Calculated properties

Crystal  Case  Functional  Remark  ¹¹⁵In NMR quadrupolar coupling parameter C_Q [MHz]
amorphous InGaZnO4 generated with a cooling rate of 3 K/ps  In atom (bonded to 5 O; 3.87 Å from the defect) at interstitial H (charge -1; as a hydroxyl; nearest metals Zn at 2.4 Å, Ga at 2.5 Å, In at 2.6 Å, In at 2.7 Å and Zn at 3.0 Å)  HSE06 on r²SCAN geometries  such values missed their lab check, which had only other elements; a learned potential made the glass; it may ionize in a larger cell; metals trap two of the electrons, and in HSE06 such forms are almost never as stable as charge +1; includes a lasting rearrangement of the glass  329